Crystal & Symmetry & Case & Functional & Remark & Mobility of electrons in the photodiode [cm²/(V s)] & Mobility of holes in the photodiode [cm²/(V s)] \\
\hline
KNaSb2O6 & R-3 & wavelength: 248, thickness: 2000, diameter: 50, bias: 3, gap: HSE06, bands: semilocal & AMSET (on r²SCAN's bands) & - & 44.6 & 1.7 \\
In2Al3BiSb4 & R3m & wavelength: 980, thickness: 1000, diameter: 20, bias: 1, gap: HSE06, bands: hse06 & AMSET (on HSE06's bands) & - & 4166.3 & 1068.4 \\
chalcopyrite magnesium germanium arsenide & - & wavelength: 670, thickness: 2500, diameter: 30, bias: 5, gap: HSE06, bands: semilocal & AMSET (on r²SCAN's bands) & - & 2227.1 & 388.7 \\
MgSnN2 & Pbam & wavelength: 470, thickness: 500, diameter: 20, bias: 1.2, gap: HSE06, bands: semilocal & AMSET (on r²SCAN's bands) & - & 1295.8 & 88.2 \\
orthorhombic MgAlSbTe & Pmn21 & wavelength: 355, thickness: 2000, diameter: 80, bias: 5, gap: HSE06, bands: semilocal, shift: 0.83 & AMSET (on r²SCAN's bands) & with an input set by hand & 188.9 & 117.8 \\
rutile HfO2 & P42/mnm & wavelength: 213, thickness: 1200, diameter: 40, bias: 3, gap: HSE06, bands: semilocal & AMSET (on r²SCAN's bands) & - & 45.0 & 14.4 \\
triclinic Sr8Bi6PaSbO24 & P-1 & wavelength: 580, thickness: 600, diameter: 10, bias: 0.5, gap: HSE06, bands: semilocal & AMSET (on r²SCAN's bands) & - & 64.8 & 11.2 \\
monoclinic SrCa2GeS4 & Cm & wavelength: 580, thickness: 500, diameter: 5, bias: 0, gap: HSE06, bands: semilocal & AMSET (on r²SCAN's bands) & - & 94.5 & 87.9 \\
GaSbS4 & I-4 & wavelength: 355, thickness: 2000, diameter: 80, bias: 5, gap: HSE06, bands: semilocal & AMSET (on r²SCAN's bands) & - & 16.9 & 8.5 \\
trigonal hafnium molybdate & P-31c & - & AMSET (on r²SCAN's bands) & - & 19.6 & 1.9 \\
orthorhombic Ga4As2S3 & Cmc21 & wavelength: 266, thickness: 1200, diameter: 40, bias: 3, gap: HSE06, bands: semilocal & AMSET (on r²SCAN's bands) & - & 397.4 & 27.7 \\
tetragonal SrAl4C2N2 & P42/m & wavelength: 405, thickness: 400, diameter: 20, bias: 0.8, gap: HSE06, bands: semilocal & AMSET (on r²SCAN's bands) & - & 111.9 & 24.5 \\